Computed values

cubic RhAl (Pm-3m), freestanding 0.77-nm-thick (111)-oriented thin film, 9 atomic layers, both faces Al-terminated, 300 K, current along [1-21]
functional: RPBE on rescaled r2SCAN geometries
remark: not checked against measurements
width-normalized ballistic conductance: 5.62 G₀/nm
ballistic conductance per unit area: 0.555 ×10¹⁵ S/m²
area-normalized ballistic conductance relative to bulk: 1.28
conductivity normalised by its bulk value at the same constant τ: 1.21